copper tungsten selenide in I$\bar{4}$2m by perturbation theory (r2SCAN) -> ε$_∞$ (AMSET input) 7.3
CdZnSeS in R3m by perturbation theory (r2SCAN) -> ε$_∞$ (AMSET input) 6.0
hexagonal gallium(II) telluride by perturbation theory (r2SCAN) -> ε$_∞$ (AMSET input) 8.4
K2PdSe2 in Immm by perturbation theory (r2SCAN) -> ε$_∞$ (AMSET input) 5.9
AsSe2 in P21, temperature: 600, bands: hse06, carriers: electrons, doping: 19 by perturbation theory (r2SCAN) -> ε$_∞$ (AMSET input) 10.2
MgTeO$_4$ in P2$_1$/c, temperature: 900, bands: hse06, carriers: holes, doping: 19 by perturbation theory (r2SCAN) -> ε$_∞$ (AMSET input) 3.7
alpha-PbBiVO$_5$ by perturbation theory (r2SCAN) -> ε$_∞$ (AMSET input) 5.1
PbZrO3 in R-3 by perturbation theory (r2SCAN) -> ε$_∞$ (AMSET input) 4.8
Sc$_2$GeTe$_4$ in R$\bar{3}$m, temperature: 600, bands: hse06, carriers: holes, doping: 19 by perturbation theory (r2SCAN) -> ε$_∞$ (AMSET input) 14.4
BeAl$_2$S$_4$ in I$\bar{4}$2m by perturbation theory (r2SCAN) -> ε$_∞$ (AMSET input) 4.7
phospham in P2$_1$2$_1$2$_1$ by perturbation theory (r2SCAN) -> ε$_∞$ (AMSET input) 3.5
BaBi$_2$O$_6$ in P$\bar{3}$1m by perturbation theory (r2SCAN) -> ε$_∞$ (AMSET input) 4.0
skippenite (Bi2TeSe2) in R-3m by perturbation theory (r2SCAN) -> ε$_∞$ (AMSET input) 18.8
BiGaS$_3$ in P2$_1$/m by perturbation theory (r2SCAN) -> ε$_∞$ (AMSET input) 6.9
In$_2$Sb$_4$S$_9$ in P$\bar{3}$c1 by perturbation theory (r2SCAN) -> ε$_∞$ (AMSET input) 12.5
Ag$_2$ZnSiTe$_4$ in I$\bar{4}$, temperature: 600, bands: hse06, carriers: holes, doping: 19 by perturbation theory (r2SCAN) -> ε$_∞$ (AMSET input) 9.2
MgIn$_2$N$_2$ in R$\bar{3}$m by perturbation theory (r2SCAN) -> ε$_∞$ (AMSET input) 9.0
KSnSb in P6$_3$mc by perturbation theory (r2SCAN) -> ε$_∞$ (AMSET input) 9.9
chalcopyrite cadmium silicon arsenide by perturbation theory (r2SCAN) -> ε$_∞$ (AMSET input) 11.3
Na$_2$ZnPtO$_4$ in P2/m by perturbation theory (r2SCAN) -> ε$_∞$ (AMSET input) 4.4
Zn$_3$Se$_2$S in Cc by perturbation theory (r2SCAN) -> ε$_∞$ (AMSET input) 6.1
CdBe2Te3 in Cc by perturbation theory (r2SCAN) -> ε$_∞$ (AMSET input) 7.2
Zn$_2$PI in I$\bar{4}$2d by perturbation theory (r2SCAN) -> ε$_∞$ (AMSET input) 6.5
ZnAl$_2$GeN$_4$ in Pmn2$_1$, temperature: 900, bands: hse06, carriers: electrons, doping: 19 by perturbation theory (r2SCAN) -> ε$_∞$ (AMSET input) 4.8